Q: What does HSE06 on r2SCAN geometries give for an O atom (bonded to 2 In and 1 Ga; 3.73 Å from the defect) at interstitial H (charge +1; as a hydroxyl; nearest metals In at 2.7 Å, In at 2.7 Å, In at 2.8 Å, In at 2.9 Å and In at 3.0 Å) in a-In-Ga-O (cation ratio In:Ga = 3:1) (remark: such values missed their lab check; a learned potential made the glass; includes a lasting rearrangement of the glass)?
A: The NQCC C_Q for ¹⁷O is 5.30 MHz.

Q: What does HSE06-D3(BJ)//r2SCAN+rVV10 give for the reaction AsH2C(CH3)3(g) + Cl* → AsHC(CH3)3* + HCl(g) (exchange with a surface group; the molecule's H atom bonds to the surface group's Cl atom, and the rest of the molecule stays on the surface) at a surface Al atom on otherwise unpassivated AlAs(110) surface (H adsorbed on a neighbouring As atom, 1.36 nm² slab cell) (remark: not checked against measurements; no saddle was found)?
A: The activation energy with respect to the adsorbed reactant is 2.53 eV.

Task: estimate the LC-ωPBE result for near-interfacial V_O in model 2 of an amorphous HfO<sub>2</sub>/SiO<sub>2</sub> bilayer, both layers amorphous (5.3 Å into the amorphous SiO2 from interface 1, total charge 0, reaction: Si-Si + a free H atom → Si• + H-Si, or a bridge of H) (remark: one path at one site in one model; not checked against measurements).
Answer: forward activation energy 0.14 eV, reverse energy barrier 1.84 eV and reaction energy, ΔE -1.71 eV

Task: estimate the r2SCAN+rVV10 on rescaled rev-vdW-DF2 geometries result for one Rh atom filling a single Pt vacancy 1.0 Å beneath the Si-terminated (011) facet of PtSi (cell edges b₀ < a₀ < c₀) (remark: the same calculation in rev-vdW-DF2 missed its lab check on pure metals).
Answer: substitution energy of Rh for Pt relative to bulk Rh and bulk Pt -0.28 eV and energy of segregation from the corresponding site 4.0 Å deep to this site (negative if favorable) 0.28 eV

Q: What does ωB97X-D3(BJ) give for the gas-phase ligand exchange NbBr5 + SiH2Cl2 → NbHBr4 + SiHBrCl2?
A: The molar reaction entropy Δ<sub>r</sub>S at T = 298 K and p = 1 bar is 17.8 J/(mol K) and the zero-point vibrational energy contribution to the heat of reaction is 0.4 kJ mol⁻¹.

Q: What does ωB97X-D3(BJ) give for the gas-phase ligand exchange MoO2(acac)2 + BCl3 → MoO2(acac)Cl + BCl2OC(CH3)(CHC(CH3)(O)) (acac: acetylacetonate)?
A: The first reactant's reacting Mo–O bond length is 2.00 angstrom, the Mayer bond order (MBO) of the reactive Mo–O bond in the first reactant is 0.95, the q(Mo) (Hirshfeld, reactant 1) is 0.93 e, the separation between the B and Cl atoms of the second reactant's reacting bond is 1.74 angstrom, the B–Cl Mayer bond order in the second reactant (reacting bond) is 1.33 and the Hirshfeld charge at the B center of the second reactant is 0.16 e.

Task: estimate the r2SCAN+rVV10 result for polar orthorhombic (Pca21) Hf<sub>0.5</sub>Zr<sub>0.5</sub>O<sub>2</sub> with Ce on 12.5% of the cation sites (ε<sub>xx</sub> = ε<sub>yy</sub> = -2% referred to the polar phase's (111) plane, this phase's own lowest-energy orientation, one SQS realization, Hf<sub>14</sub>Zr<sub>14</sub>Ce<sub>4</sub>O<sub>64</sub>).
Answer: cell volume divided by the number of cation sites 33.81 Å3 and half the trace of the in-plane stress tensor (tensile positive) -7.3 GPa

Q: What does r2SCAN ΔSCF on r2SCAN+rVV10 geometries give for a surface O atom (bonded to 3 W, and to Al of the adsorbate; 0.2 Å above the adsorbate-free surface's top heavy atom; one of 2 alike) beside the adsorbed product of the step AlMe3 → AlMe2* + Me* on O(2×1)/W(110) with threefold-hollow adsorption at θ_O = 0.5 (areal coverage of 0.88 per square nanometer) (remark: its lab check passed, but had no case like this; the product may have lower forms)?
A: The O 1s BE (vs. E<sub>F</sub>, one-point calibration to experiment) is 531.07 eV.

Q: What does r2SCAN with a full core hole give for an O atom (neighbours Zn at 2.04 Å (which has 5 O), In at 2.11 Å (6 O), In at 2.18 Å (3 O), In at 2.23 Å (6 O); 3.4 Å from the defect) at an O vacancy (charge 0; the missing O was bonded to 2 In and 2 Zn; nearest metals In at 1.4 Å, Zn at 1.7 Å, In at 2.6 Å, Zn at 2.7 Å and Zn at 3.0 Å) in a-In-Zn-O (cation ratio In:Zn = 1:1) (broadening = 1 eV, energy calibrated to expt. ZnO peak) (remark: not checked against measurements; a learned potential made the glass; it may ionize in a larger cell)?
A: The maximum cross-section σ<sub>max</sub> of the 1st of 2 O K-edge absorption peaks is 1.10 Mb and the O K-edge absorption cross section at the 2nd of 2 peaks is 0.72 Mb.

Task: estimate the r2SCAN-D4//ωB97X-D3(BJ) result for the gas-phase dissociative ionization e⁻ + SeH(NiPr2) → Se(NiPr2)⁺ + H + 2 e⁻ (remark: not checked against measurements).
Answer: 0 K thermochemical limit for the reaction 9.78 eV

Task: estimate the r2SCAN+rVV10//rev-vdW-DF2 result for the reaction acac* → CH3C(O)CHC(CH2)O* + H* on Al/Cu-terminated η2-CuAl(001) (axes b < c < a) (acac: acetylacetonate) (remark: the same calculation in rev-vdW-DF2 missed its lab check).
Answer: activation barrier relative to the adsorbed reactant 0.93 eV

Task: estimate the r2SCAN+rVV10 result for a shorted ferroelectric capacitor with P4mm PbZr<sub>0.5</sub>Ti<sub>0.5</sub>O<sub>3</sub>(001) meeting the terminal Rh plane of RhAl(001) at both interfaces (16 cation planes thick, ending in (Zr,Ti)O2 below and PbO above, ordered alloy, CsCl-type RhAl strained to fit the film, abrupt single-domain model, polarized away from the top interface) (remark: not checked against measurements; the electrode is strained by up to 5.2%).
Answer: out-of-plane strain at the film center relative to bulk with the same in-plane lattice parameters -1.2 %

Task: estimate the r2SCAN result for an ordered alloy with Sc on 1 of 16 Ru sites in Ru [P63/mmc] (neutral Ru15Sc cell of symmetry P-6m2, in tension along [0001], other stresses relaxed) (remark: run without spin, though a magnetic state lies lower at the highest stress).
Answer: true tensile stress at 1% strain 4.68 GPa, true tensile stress at 2.5% strain 11.1 GPa, true tensile stress at 5% strain 20.1 GPa, true tensile stress at 7.5% strain 27.0 GPa, true tensile stress at 10% strain 30.4 GPa and true tensile stress at 12.5% strain 31.1 GPa

Task: estimate the r2SCAN on HSE06 geometries result for substitutional Au next to substitutional Bi in diamond cubic silicon (charge -1, spin 1/2, about C1 symmetry, nucleus: Si with 4 Si at 2.36 to 2.37 Å, 5.93 Å from the atom with the most spin) (remark: the isotropic part lacks core polarization).
Answer: isotropic part of the ²⁹Si hyperfine tensor -19.3 MHz and axial component b of the ²⁹Si hyperfine tensor (A∥ = a + 2b) -3.47 MHz

Q: What does r2SCAN+rVV10 give for the reaction Zr-O-H* + SiH3(NiPr2) → Zr-O-SiH3* + HNiPr2 (next cycle's ligand exchange; following O-H* + ZrCl4 → O-ZrCl3* + HCl and then O-ZrCl3* + H2O → O-ZrCl2(OH)* + HCl and then O-ZrCl2(OH)* + H2O → O-ZrCl(OH)2* + HCl and then O-ZrCl(OH)2* + H2O → O-Zr(OH)3* + HCl; the grafted Zr is bonded to one O and one OH of the surface) on α-cristobalite SiO<sub>2</sub>(101) with a single-silanol surface concentration of 4.9 × 10¹⁴ cm⁻² (computational cell spanning 1.63 nm^2) (remark: not checked against measurements; the by-product is still bonded)?
A: The E(adsorbed products before desorption) − E(separated reactants) is -1.49 eV and the desorption energy of the gas-phase product is 0.70 eV.

Q: What does HSE06 give for C on O's site next to Hf on Zr's site in monoclinic ZrO2 [P21/c] (charge +3, spin 1/2, on the O site with 3 Zr at a mean 2.09 Å, about C1 symmetry, nucleus: O with 4 Zr at 2.10 to 2.32 Å, 4.22 Å from the atom with the most spin)?
A: The isotropic ¹⁷O HFCC is -7.07 MHz, the A<sub>dip</sub>(¹⁷O) (A∥ = A<sub>iso</sub> + 2A_dip) is -2.18 MHz, the C<sub>Q</sub>(¹⁷O) is 0.73 MHz, the quadrupole asymmetry parameter is 0.79, the Voronoi spin population of the atom is 0.014 electrons and the PAW-sphere s spin population of the atom is 0.001 electrons.

Q: What does PBEsol give for antipolar orthorhombic (Pbca) ZrO2 with Mg on 6.25% of the cation sites and compensating vacancies on 3.12% of the O sites (clamped to the polar phase's (001) plane at 0% biaxial strain, in its own lowest orientation, one quasi-random Zr30Mg2O62 cell) (remark: not checked against measurements; the polar phase is strongly distorted)?
A: The energy relative to the polar o-phase (Pca2_1) film is -6.8 meV per formula unit.

Task: estimate the HSE06 on r2SCAN geometries result for MgZnO<sub>2</sub>:Al (space group Pmc2₁) with Al substituting 6.25% of Zn, [Al_Zn] = 1.3×10²¹ cm⁻³ (ordered-alloy model without spin-orbit coupling, periodic arrangement of neutral dopant atoms, undoped bulk r2SCAN cell dimensions) (remark: not checked against measurements).
Answer: folding-corrected band slope dE/dk at the Fermi surface relative to the undoped band's 1.03, fraction of spectral weight remaining in the unfolded band at the Fermi surface (FS) 99 %, Al-derived fraction of the band at the Fermi level E<sub>F</sub> 0.8 % and contribution of the replaced host atom to the band at the Fermi surface before doping 1.9 %

Task: estimate the r2SCAN with half a core hole result for the mean spectrum of 8 random O atoms in amorphous In-Ga oxide (In:Ga = 1:2) (defect-free, quenched sample 7, 1 eV broadening, energy scale calibrated to ZnO's measured peak) (remark: not checked against measurements; a learned potential made the glass).
Answer: maximum cross-section σ<sub>max</sub> of the 1st of 2 O K-edge absorption peaks 0.94 Mb and O K-edge absorption cross section at the 2nd of 2 peaks 1.05 Mb

Q: What does LAK with a full core hole on r2SCAN geometries give for an O atom (neighbours Ga at 1.90 Å (which has 4 O), Ga at 1.91 Å (4 O), Ga at 1.93 Å (4 O); 2.78 Å from the defect) at an O vacancy (charge 0; the missing O was bonded to 2 Ga and 1 Zn; nearest metals Ga at 1.7 Å, Zn at 1.7 Å, Ga at 2.4 Å, Ga at 3.2 Å and Ga at 3.5 Å) in a-Ga-Zn-O (cation ratio Ga:Zn = 2:1) (remark: such values missed their lab check; a learned potential made the glass)?
A: The ΔE<sub>onset</sub> (O K-edge XAS, relative to the same atom without the defect) is 0.01 eV and the E<sub>centroid</sub>(with defect) − E<sub>centroid</sub>(without defect) for the same atom's O K-edge absorption is -0.20 eV.

Q: What does r2SCAN give for C incorporated on the Al sublattice next to C incorporated on the O sublattice in α-alumina (charge-state-specific ground-state geometry) (remark: not checked against measurements)?
A: The defect relaxation volume in charge state -1 at E<sub>F</sub> = E<sub>VBM</sub> is 3.2 Å3, the relaxation volume ΔV<sub>rel</sub> of the -1 charge state, Fermi energy at the conduction band edge is -4.7 Å3, the slope of defect formation energy vs. (001) biaxial tensile strain, charge state -1, Fermi level at VBM is -44 meV/%, the minimum ∂E<sub>form</sub>/∂ε over orientations, uniaxial tension along [100] with lateral relaxation, charge state -1, Fermi level at E<sub>v</sub> is -26 meV/% and the max. dE_f/dε over orientations (uniaxial stress ∥ [100], tensile ε > 0, q = -1, E<sub>F</sub> = E<sub>VBM</sub>) is -10 meV/%.

Q: What does r2SCAN give for MgZnO2 (Pmc21) with Ga on 12.5% of the Zn sites (2.6×10²¹ cm⁻³) (ordered alloy, periodic array of neutral dopants, at the undoped r2SCAN lattice, site symmetry m) (remark: not checked against measurements)?
A: The mean NN distance d<sub>NN</sub> of Ga is 1.888 angstrom, the shortest bond length around Ga is 1.880 angstrom, the largest distance from Ga to a nearest neighbor is 1.893 angstrom, the Ga displacement from the substitutional site is 0.01 angstrom and the mean radius R<sub>1</sub> of the replaced atom's first coordination shell in the dopant-free host is 1.982 angstrom.

Task: estimate the rev-vdW-DF2 result for the elementary step CH<sub>3</sub>OH* → CH<sub>2</sub>OH* + H* on O-covered Mo(110) with 10.7 preadsorbed O atoms per nm² (periodic surface cell of 1.12 square nanometres) (remark: this method missed its lab check on clean surfaces' barriers; the layer has a lower arrangement that the search missed; any barrier to entering the layer is left out).
Answer: apparent activation energy relative to the gas-phase reactant 0.13 eV

Task: estimate the HISS result for Hf incorporated on the Al sublattice in wurtzite aluminum nitride [P6<sub>3</sub>mc] (total magnetization (μB): 1 for q = 0, 2 for q = -1) (remark: the spin is unsure; such values missed their lab check).
Answer: vertical electron photoionization energy of the defect in charge state -1 1.59 eV and vertical optical emission energy, defect to valence band, charge -1 before capture 5.03 eV